MgCuO₂ [P4/mmm]
functional: PBEsol+D3
remark: doubtful: it includes the strain energy of another functional's geometry
energy of mixing ΔE_mix (reference states: MgO and CuO, both in space group Fm3̄m): -30.80 meV atom⁻¹

AlGa₃O₄ [C2]
functional: PBEsol
mass density: 4.697 g/cc
mean nearest-neighbor separation: 1.916 angstrom
cell length a: 5.108 angstrom
length of lattice vector b: 8.256 angstrom
c-axis length: 5.111 angstrom
β (conventional cell): 100.0 deg